Computed values

formula; space group; case; method; remark; result; experiment
MnZn3Te4; P-42m, #111; biaxially strained by -1.6% in the (110) plane; PET-OMat-S+D3(BJ) (machine-learned potential); -; "highest zone-centre vibration of the computed cell 217.8 cm⁻¹; energy relative to the unstrained cell 3.406 meV/atom; mean in-plane stress, positive in tension -1.225 GPa"; -
K2SeSO8; P1, #1; -; PBE0; doubtful: it relaxed to a cell whose proportions differ from the given one's by over 8%; "shear modulus (Hill average) 8.82 GPa; Young's modulus (Hill average) 22.68 GPa; highest zone-centre vibration of the computed cell 1307 cm⁻¹; energy of mixing from KSO4 and KSeO4 in the P-1 structure 1.745 meV/atom; Poisson's ratio (Hill average) 0.285; longitudinal speed of sound in a polycrystal 3.408 km/s"; -
ZnGa2SeSTe2; P1; -; DFT-LDA; -; "hole mass (harmonic mean over directions) 0.242 m_e; energy of mixing from ZnGa2S2Te2 and ZnGa2Se2Te2 in the P1 structure 1.150 meV/atom"; -
K2BiF6; P-3m1, #164; -; AM05; -; volume 17.4 Å³ per atom; -
HfCu5Al4; P4/mmm, #123; -; DFT (PBEsol); without LO-TO splitting; highest zone-center phonon 332 cm⁻¹; -
LiAuP2; C2/m; -; TASK; -; hole mass (harmonic mean over directions) 0.283 m_e; -
KGaGeS4; I-4; -; r2SCAN meta-GGA; -; volume 25.9 Å³ per atom; -
Al6P5As; C222; +2.4% uniaxial strain along [010]; PBEsol+D3(BJ); -; computed band gap 1.29 eV; -
Pb7Ge9; P3m1, #156; at the lattice parameters of Sn7Ge9; r2SCAN meta-GGA; -; density of states within about 0.4 eV of the Fermi level 0.203 states/eV per atom; -
B2NP; P-4m2, #115; under an applied pressure of 2 GPa; HSE06 hybrid DFT; -; volume 8.5 Å³ per atom; -
ordered NbAs0.125P0.875; Cmm2, #35; under an applied pressure of 12 GPa; SevenNet-0 (machine-learned potential); without LO-TO splitting; highest zone-center phonon 372 cm⁻¹; -
Be4CdTe5; I-4m2, #119; uniaxial [001] strain of -1.6%; HSE06 hybrid DFT; -; lowest optical phonon at the zone centre (negative if imaginary) 42.42 cm⁻¹; -
TiCu; P2_1/m, #11; at the lattice parameters of TiPt; r2SCAN meta-GGA; -; magnetic moment 0.49 μB per atom; -
CuB2O4; C2/c; -; HSE06 hybrid DFT; not the ground state; computed band gap 3.31 eV; "CuB2O4 (I-42d): optical gap = 3.8 eV (onset of charge-transfer absorption; weaker crystal-field absorption at 1.35-2.5 eV)"
ordered Y2Sc0.5In0.5N3; Pm, #6; -; HSE06 hybrid DFT; -; "mean distance from Sc to its 6 nearest neighbours 2.335 Å; mean distance from Y to its 6 nearest neighbours 2.400 Å"; -
Ba2NaO3; Immm, #71; -; MACE-MPA-0 (machine-learned potential); -; formation energy -2.04 eV per atom; -
VRuIrGa; F-43m, #216; -; DFT-LDA; -; "density of states within about 0.2 eV of the Fermi level 1.124 states/eV per atom; mean Fermi velocity 1.704 10⁵ m/s; spin polarisation near the Fermi level 58.61 %; largest spin moment on one atom 0.691 μB"; -
CuS; Pmmn; -; r2SCAN+D3(BJ); -; "density of states within about 0.2 eV of the Fermi level 0.895 states/eV per atom; mean Fermi velocity 3.526 10⁵ m/s"; -
In4N3Sb; Pm; -; PET-OMat-S (machine-learned potential); -; formation energy 0.24 eV per atom; -
zinc-blende GaSb; F-43m, #216; biaxially strained by +2% in the (001) plane; M06-SX; -; computed band gap 0.71 eV; unstrained GaSb (sphalerite, F-43m): band gap = 0.72 eV
Ca6Mg2N; Fm-3m, #225; -; SOGGA; -; lowest optical phonon at the zone centre (negative if imaginary) 52.07 cm⁻¹; -
ordered MgSe0.75Te0.25; Cm, #8; -; r2SCAN meta-GGA; -; "density 3.417 g/cm³; mean distance to the nearest neighbour 2.603 Å; lattice constant a 15.80 Å; lattice constant b 4.314 Å; lattice constant c 7.456 Å; β of the conventional cell 118.0 °"; -
NaInTe2; C2, #5; -; PET-MAD-S 1.6 (machine-learned potential); -; formation energy -0.74 eV per atom; -
LiCu3TiTe4; P-43m, #215; biaxially strained by +4.5% in the (111) plane; r2SCAN meta-GGA; -; volume 26.3 Å³ per atom; -